{"compound": "VAl2O5", "space_group": "C2/c, monoclinic", "system": "temperature: 300", "method": "Boltzmann equation in r2SCAN+U", "average frequency-normalised phonon broadening at room temperature at the r2SCAN+U level [%]": 1.3, "proportion of κ_lat due to intermode phonon tunnelling at room temperature (Boltzmann transport, r²SCAN+U) [%]": 4.45}
{"compound": "LiScW2O8", "space_group": "C2/c", "method": "HSE06, with r2SCAN's spin-orbit correction", "theoretical bandgap of the photodiode absorber [eV]": 4.90}
{"compound": "HgAg4Ge2S7", "space_group": "Cc, monoclinic", "method": "r2SCAN with the gap of HSE06, with independent particles", "Im(ñ) of the film at 532 nm": 0.28, "film refractive index at 532 nm": 2.88}
{"compound": "Tl2AuLi3", "space_group": "P3m1, trigonal", "method": "r2SCAN", "formation energy [eV atom⁻¹]": -0.3}
{"compound": "layered α-AlLiO2", "method": "r2SCAN", "bulk modulus K [GPa]": 156}
{"compound": "Bi2Mg2La", "space_group": "P-3m1, trigonal", "method": "r2SCAN", "rigidity modulus [GPa]": 21, "Young's modulus (Y) [GPa]": 54}
{"compound": "SnLa2O5", "space_group": "Pnma, orthorhombic", "method": "HSE06", "mean atomic volume [Å³ per atom]": 16}
{"compound": "Ba2CuAs2O8", "space_group": "C2/m, monoclinic", "method": "HSE06, on the structure from r2SCAN, of the electrons alone, at long wavelengths", "optical birefringence": 0.069, "n": 1.677}
{"compound": "CsKCl2O8", "space_group": "R-3m, rhombohedral", "method": "r2SCAN", "mean atomic volume [Å³ per atom]": 17}
{"compound": "Cd2HgMgS4", "space_group": "I-42m, tetragonal", "system": "(101) slab", "method": "r2SCAN", "surface energy per unit area [J m-2]": 0.6}
{"compound": "Zr4Sc5N10", "space_group": "C2/m, monoclinic", "method": "r2SCAN", "theoretical band gap Eg [eV]": 0.0}
{"compound": "chalcopyrite AlLiTe2", "system": "temperature: 300", "method": "HSE06", "HSE06 BTE lattice thermal conductivity κL in the best-conducting direction at room temperature [W/m·K]": 8.84, "HSE06-BTE average κ_lat at room temperature with no isotope scattering [W/m·K]": 7.66, "fraction of the scattering of heat-carrying phonons arising from four-phonon (4ph) processes in an HSE06 Boltzmann transport calculation at room temperature [%]": 14.5, "phonon mean free path at 50% cumulative lattice thermal conductivity at room temperature (BTE, HSE06) [nm]": 139.1, "κL along a at room temperature (HSE06, BTE) [W/m·K]": 6.65, "lattice thermal conductivity along the b axis at room temperature from the Boltzmann transport equation with HSE06 [W/m·K]": 6.65}